Computed values

Zr₆PtSb₂ in P6̄2m by LDA -> density of states within about 0.4 eV of the Fermi level 0.774 states/eV per atom
Pb₂SbBr in R3̄m by r2SCAN -> density 7.552 g/cm³, mean distance to the nearest neighbour 3.184 Å, lattice constant a 4.582 Å, lattice constant c 22.35 Å, mean distance from the Pb site to its 6 nearest neighbours 3.239 Å
HfCuGa in P-6m2 by PBEsol -> lowest optical phonon at the zone centre (negative if imaginary) 118.6 cm⁻¹, resistivity from phonons at 300 K (in the basal plane) 18.71 μΩ cm, resistivity from phonons at 300 K (along c) 44.97 μΩ cm, electron-phonon coupling constant λ 0.160, electrons' mean free path at 300 K 14.16 nm
ScInN2 in R3m, +1.5% uniaxial strain along [0001] by PBEsol (remark: without LO-TO splitting) -> top optical phonon 578 cm-1
KGaSe₂ in I4̄2d by PBEsol -> static permittivity 11.1
CoInSb in F4̄3m by PBEsol -> elastic constant C44 32.81 GPa, Drude plasma energy (mean over directions) 4.739 eV, resistivity times mean free path, ρλ (mean over directions) 11.74 10⁻¹⁶ Ω m², Poisson's ratio (Hill average) 0.333, longitudinal speed of sound in a polycrystal 4.307 km/s, transverse speed of sound in a polycrystal 2.154 km/s
ordered In₀.₅Al₀.₅P₀.₂₅As₀.₇₅ in P4̄m2, +2% isotropic strain within the (110) plane by HSE12 -> volume 25.2 Å³/atom
ZrNi₂Si₂ in I4/mmm, uniaxial strain ∥ [001]: -0.75% by r2SCAN -> resistivity times mean free path, ρλ (along c) 7.033 10⁻¹⁶ Ω m²